Simulation summary

16 µm thick 3C-C layer with a doping concentration of 4 × 10¹⁵ cm⁻³ by PBE electron-phonon scattering with PBE bands corrected to HSE06, in an energy-diffusion equation => electrons' drift velocity at breakdown 1.78 10⁷ cm/s
1.15-µm-thick AlGaP$_{2}$ layer doped at 1 × 10¹⁵ cm⁻³ by PBE phonon scattering with HSE06-matched bands in an energy-diffusion equation => electrons' drift velocity at breakdown 0.689 10⁷ cm/s
0.5-µm-thick AlIn$_{3}$As$_{4}$ layer doped at 1 × 10¹⁵ cm⁻³ by PBE phonon scattering with HSE06-matched bands in an energy-diffusion equation => electrons' drift velocity at breakdown 0.432 10⁷ cm/s
2H-GaN (thickness 10 µm, doping 6e15 cm⁻³) by PBE electron-phonon scattering with PBE bands corrected to HSE06, in an energy-diffusion equation => electrons' drift velocity at breakdown 1.08 10⁷ cm/s
Al$_{4}$AsSb$_{3}$ layer with thickness d = 1.4 µm and doping N = 2.2·10¹⁶ cm⁻³ by PBE phonon scattering with HSE06-matched bands in an energy-diffusion equation => electrons' drift velocity at breakdown 0.557 10⁷ cm/s
1.1-µm-thick Al$_{3}$InP$_{4}$ layer doped at 1 × 10¹⁵ cm⁻³ by PBE phonon scattering with HSE06-matched bands in an energy-diffusion equation => electrons' drift velocity at breakdown 0.661 10⁷ cm/s
GaP layer with thickness d = 1.8 µm and doping N = 1·10¹⁶ cm⁻³ by PBE phonon scattering with HSE06-matched bands in an energy-diffusion equation => electrons' drift velocity at breakdown 0.694 10⁷ cm/s